Simulation summary

compound, symmetry, system, functional, remark, surface energy [J/m²]
Mg2PdF6, P42/mnm, (210) slab, DFT (r2SCAN), may be polar, 0.81
ScTaC, F-43m, (211) slab, DFT (r2SCAN), -, 2.26
Cu2Hg2CdBe3Al2Te10, C2, (150) slab, r2SCAN+rVV10, -, 0.48
ZnBe4Se5, I-4, (120) slab, DFT (r2SCAN), -, 0.52
Sn5As6, P-3m1, (0001) slab, DFT (r2SCAN), -, 0.30
MoTe, P63/m, (12-30) slab, DFT (r2SCAN), -, 0.05
O3-NaTiO2, -, (10-17) slab, DFT (LDA), -, 1.04
Nb2VAl, Fm-3m, (331) surface, r2SCAN+rVV10, -, 2.17
Sc5Zr2B13, Pm, (112) slab, DFT (r2SCAN), -, 2.29
MgZnSnIrSbO8, P212121, (111) slab, DFT (r2SCAN), may be polar, 1.18
NdCuO3, Pnma, (120) slab, r2SCAN+U, -, 1.25
BaLa2O2, I4/mmm, (001) slab, r2SCAN+rVV10, -, 0.46